ωB97X-D3(BJ) run on gaseous BiMe3⁺, doublet, cation of: trimethylbismuth finished: Hirshfeld partial charge on bismuth = 0.70 e, sum of Hirshfeld atomic charges within each CH3 ligand = 0.10 e, integrated spin density on the Bi atom (Hirshfeld partitioning) = 0.62, unpaired spin population on each methyl ligand from Hirshfeld analysis = 0.13
CCSD(T)//ωB97X-D3(BJ) run on gas-phase dissociative electron attachment e⁻ + Se(SiMe3)Cl → SeCl + SiMe3⁻ (remark: not checked against measurements) finished: Eth (thermochemical, 0 K) = 2.47 eV
r2SCAN+rVV10 run on clean monoclinic HfO2(-111) surface, band of the symmetric N-C stretch of CH3 bonded to N (mixed with the rock of CH3 bonded to N; one mode per cell) at the reacting site after the step SiMe3(NMe2) → SiMe3* + NMe2*, A_cell = 1.3 nm² (remark: such values missed their lab check in r2SCAN+rVV10; the product may have lower forms) finished: wave number (harmonic) = 883 1/cm, harmonic frequency with H replaced by D = 793 1/cm
PBE0-D3(BJ) run on gas-phase reaction GaH2Ph → GaH2 + Ph finished: Ga-C bond length to the leaving ligand in the reactant = 1.939 angstrom, total Mayer-Wiberg bond order to the leaving ligand = 0.91, relaxed stretching force constant of the bond being broken = 255 N/m, total Bader charge of the departing ligand in the reactant complex = -0.43 e, electronic bond dissociation energy without fragment relaxation = 379 kJ mol⁻¹
r2SCAN+rVV10//rev-vdW-DF2 run on the reaction MoO2(acac)2* + O* → MoO2(acac)* + CH3C(O)2CHC(CH3)O* on Mo(110), acac: acetylacetonate (remark: the same calculation in rev-vdW-DF2 missed its lab check; the saddle has no imaginary mode on a rigid slab) finished: activation barrier with respect to the separately adsorbed reactants = 1.71 eV
ωB97M-V//r2SCAN+rVV10 run on α-cristobalite SiO2(101) with 4.9 single silanols per nm², reaction O-SiCl3* + H → O-SiCl2* + HCl (ligand's removal by a hydrogen atom; following O-H* + SiCl4 → O-SiCl3* + HCl; the grafted Si is bonded to one O of the surface), 1.63 nm² cell (remark: not checked against measurements) finished: activation energy with respect to the adsorbed reactant = 0.86 eV, transition-state energy relative to the separated reactants = 0.88 eV, reverse barrier from the adsorbed products = 0.78 eV, effective energy barrier including the desorption step (largest climb from any state to any later state) = 0.88 eV
ωB97M-V//ωB97X-D3(BJ) run on gas-phase dissociative electron attachment e⁻ + InMe2(nPr) → InMe2 + nPr⁻ (remark: not checked against measurements) finished: Eth (thermochemical, 0 K) = 2.62 eV
vdW-DF2 run on MeOH adsorbed on Ru(0001), with a quarter layer of O in hcp hollows (2×2), molecularly adsorbed at 0.99 per nm² finished: d_min(O_ads-Ru_surf) = 2.34 angstrom
PBEsol run on t-phase Hf0.5Zr0.5O2 (P42/nmc) with 3.12% Mg (cation-site basis) and 1.56% compensating O vacancies (O-site basis), εxx = εyy = +1% referred to the polar phase's (111) plane, this phase's own lowest-energy orientation, one SQS realization, Zr16Hf15MgO63 (remark: not checked against measurements; the tetragonal cell is distorted, and is tetragonal only on average) finished: average high-frequency dielectric constant ε∞ = 5.26
HSE06 on r2SCAN+rVV10 geometries run on zb-Al0.67Sc0.33N supercell whose cation sublattice is 8.33% magnesium and whose anion sublattice is 8.33% oxygen, σ = 0, single SQS configuration, Al28Sc16Mg4N44O4 (remark: this method missed its lab check) finished: theoretical bandgap (counting any defect levels) = 3.79 eV
B3LYP-D4/C-PCM run on the aqueous cleavage of the Si-Sn bond of SiH3-SnH3 (a cluster model of SiGeSn) by F⁻, 3 further explicit waters, etchant at 1 mol/L, associative path (remark: this method missed its lab check) finished: ΔG(lower → upper point) at T = 25 °C using the barrier-determining pair from ωB97M-V = 76.3 kJ mol⁻¹
r2SCAN+rVV10 run on AlN in the NaCl (B1) structure containing 8.33% dysprosium on the metal sites, σ = 0, single SQS configuration, Al44Dy4N48 (remark: not checked against measurements) finished: lattice parameter a = 4.137 angstrom